| Formula | Symmetry | Case | Method | Density of states within about 0.4 eV of the Fermi level [states/eV per atom] |
|---|---|---|---|---|
| Ir3RhAl4 | I4/mmm | - | DFT-r2SCAN | 0.302 |
| W5Mo2C7 | P-6m2 | Zr substituting for W (site 1 of 3), 20% Zr | DFT-PBEsol | 0.313 |